Computed values

Crystal & Symmetry & System & Functional & Remark & Substitution energy [eV] \\
\hline
ordered Ba$_{0.5}$Sr$_{0.5}$TaO$_{3}$ & P4/mmm, #123 & F replacing O (site 1 of 3), substitution level 1/24 & GGA-PBEsol & - & 1.69 \\
TiO$_{2}$-II & - & Pd replacing Ti, substitution level 1/8 & MACE-MPA-0+D3(BJ) (machine-learned potential) & - & 8.38 \\
Nb$_{3}$HfO$_{8}$ & Immm, #71 & N replacing O (site 3 of 5), substitution level 1/16 & r2SCAN meta-GGA & - & 2.78 \\
Pb$_{3}$S$_{2}$Se & I4/mmm, #139 & Bi replacing Se, substitution level 1/5 & r2SCAN meta-GGA & doubtful & 2.58 \\
SiS$_{2}$ & - & Ga replacing Si in a sheet, substitution level 1/8 & GGA-PBE & - & 1.51 \\
ZrSn$_{2}$S$_{4}$Se$_{2}$ & P3m1, #156 & Nb replacing Zr, substitution level 1/4 & LAK & doubtful: it includes the strain energy of another functional's geometry & 2.34 \\
ScInGa$_{2}$O$_{6}$ & P-3m1, #164 & Ge replacing Ga, substitution level 1/6 & GGA-PBEsol & - & 1.82 \\
LaCuOSe & P4/nmm, #129 & Zr replacing La, substitution level 1/8 & SevenNet-l3i5 (machine-learned potential) & - & 1.57 \\